With DD-RSH-CAM, we obtain for a cadmium substitutional on lithium in LiNbO3-type lithium tantalate (remark: not converged with the cell's size; this method missed its lab check) a transition level above valence band (+1/0) of 6.23 eV and a transition level below conduction band (+1/0) of 0.31 eV.
With r²SCAN, we obtain for scandium and tungsten co-doped o-Hf$_{0.5}$Zr$_{0.5}$O$_2$ (Pbcn), dopant contents 12.5% Sc and 6.25% W of cation sites (unstressed, disorder represented by a single Hf$_{13}$Zr$_{13}$Sc$_4$W$_2$O$_{64}$ quasirandom cell) (remark: not checked against measurements) an energy relative to the polar Pca21 phase of 9.5 meV per formula unit.
Calculations on a carbon substitutional on boron complexed with a beryllium substitutional on boron in hexagonal boron nitride (expt. lattice, q = 0, sym. Cs) with HSE06 yield a bond length C-N (the shortest at the defect) of 1.322 Å.
Calculations on a Zn atom (bonded to 3 O; to 4 O without the defect; 2.19 Å from the defect) at an O vacancy (charge +2; the missing O was bonded to 1 Ga and 2 Zn; nearest metals Zn at 2.2 Å, Ga at 2.7 Å, Zn at 2.8 Å, Zn at 3.0 Å and Ga at 3.5 Å) in amorphous InGaZnO$_4$ quenched at 3 K/ps with r²SCAN (remark: not checked against measurements; a learned potential made the glass; includes a lasting rearrangement of the glass; without the cell's charged background, about 0.2 eV higher per unit of positive charge; with the core hole its sign may differ) yield an initial-state Zn 1s binding-energy shift (relative to its element's mean in the defect-free film) of 0.76 eV and an initial-state Zn 1s binding-energy shift (relative to the same atom without the defect) of 0.47 eV.
With r2SCAN+rVV10, we obtain for a palladium substitutional on germanium in ordered GeSe$_{0.25}$S$_{0.75}$ in P$\bar{1}$, No. 2 (ordered alloy, Wyckoff position 2i with 2 S and 1 Se neighbors at an average distance of 2.48 Å) (remark: the spin is unsure) a unpaired electrons (charge 0) of 0.0, a unpaired electrons (charge -1) of 1, a unpaired electrons (charge -2) of 0.0 and a local moment on the Pd atom (charge -1, in its PAW sphere) of 0.38 μB.
Calculations on a copper interstitial defect complexed with a lanthanum substitutional on aluminum in sapphire (alumina) (charge 0, spin 1/2, about C1 symmetry, nucleus: O with 4 Al at 1.85 to 1.99 Å, 2.4 Å from the atom with the most spin) with HSE06 (remark: this charge is never the stable one) yield a net p spin on the atom (in its PAW sphere) of 0.035 electrons.
Calculations on SiC in P63mc (6H polytype, in tension along [0001], other stresses relaxed) with r²SCAN yield a true tensile stress (at 15% tensile strain) of 48.4 GPa, a true tensile stress (at 15.7% tensile strain) of 48.0 GPa, a true tensile stress (at 16.2% tensile strain) of 47.7 GPa, a true tensile stress (at 16.9% tensile strain) of 46.8 GPa and a true tensile stress (at 17.5% tensile strain) of 45.8 GPa.
Calculations on the ligand redistribution MoO$_2$Br$_2$(g) + TiCl$_4$(g) → MoO$_2$BrCl(g) + TiBrCl$_3$(g) with transition-state theory with Eckart tunneling on ωB97M-V//ωB97X-D3(BJ) (remark: not checked against measurements; a lower saddle may exist) yield a log10 of the rate constant in cm³ molecule⁻¹ s⁻¹ (100 °C, high-pressure limit) of -19.6, a log10 of the rate constant in cm³ molecule⁻¹ s⁻¹ (200 °C, high-pressure limit) of -18.8, a log10 of the rate constant in cm³ molecule⁻¹ s⁻¹ (300 °C, high-pressure limit) of -18.2 and a log10 of the rate constant in cm³ molecule⁻¹ s⁻¹ (400 °C, high-pressure limit) of -17.8.
Calculations on Ca on Ga's site next to a vacancy of O in β-Ga2O3 in C2/m (on the O site with 3 Ga neighbours at a mean 1.91 Å and the Ga site with 6 O neighbours at a mean 2.00 Å, net spin 0 μB at charge +1 and 1 μB at charge 0) with HISS (remark: one charge is never the lowest (negative U); such values missed their lab check) yield a relaxation energy (charge +1, from the geometry of charge 0) of 2.14 eV.
With r²SCAN, we obtain for a missing O atom near the SiO$_2$-on-4H-SiC interface on the polar faces (model 3) (a-SiO$_2$, 3.2 Å from interface 1 with the Si-terminated (0001) face of 4H-SiC, 2-Si-bonded site) (remark: one site in one model; shallow levels aren't counted) a stable charge across the gap of 4H-SiC of 0.00 e.
Calculations on B on Si's site next to Te on Si's site in diamond cubic Si in Fd-3m (charge 0, spin 1/2, about Cs symmetry, nucleus: Si with 3 Si at 2.33 to 2.34 Å and 1 Te at 2.66 Å, with the most spin, mean of 2 alike) with r2SCAN on HSE06 geometries (remark: the cell is far too small for this state; sensitive to the k-mesh) yield a net spin on the atom (in its Voronoi cell) of 0.085 electrons.
With DD-PBE0 on HSE06 geometries, we obtain for a sulfur substitutional on oxygen complexed with a niobium substitutional on hafnium in monoclinic hafnium oxide in P2$_1$/c, No. 14 (charge 0, spin 1/2, on the O site with 3 Hf at a mean 2.08 Å, about C1 symmetry, nucleus: O with 1 Nb at 2.11 Å and 3 Hf at 2.15 to 2.24 Å, 2.11 Å from the atom with the most spin, the higher in isotropic coupling's size of 2 such) an isotropic ¹⁷O hyperfine coupling a of -1.06 MHz, an axial ¹⁷O hyperfine coupling b (A∥ = a + 2b) of -6.06 MHz, a quadrupole coupling eQVzz/h of ¹⁷O of 0.83 MHz and a net spin on the atom (in its Voronoi cell) of 0.047 electrons.